{"compound": "Cu(111) with 1.1 F per nm² on its terrace", "system": "etch step *Cu + *F → CuF(g) (the Cu is an adatom, and takes F from the terrace), 0.88 nm² cell", "method": "r²SCAN+rVV10", "Bader atomic charge of the reacting fluorine atom in the transition-state structure [e]": -0.74}
{"compound": "a-SiO₂ surface, F surface density 4.1 nm⁻²", "system": "ligand transfer F* + SiHCl(CH3)2 → Cl* + SiHF(CH3)2, which hands Cl to a top Si atom (originally bonded to 3 O and 1 F), lateral cell area of 1.45 nm²", "method": "r²SCAN+rVV10", "remark": "one patch of a glass that a learned potential made", "Bader atomic charge of the reacting fluorine atom in the transition-state structure [e]": -0.89, "Bader atomic charge of the reacting chlorine atom in the transition-state structure [e]": -0.74}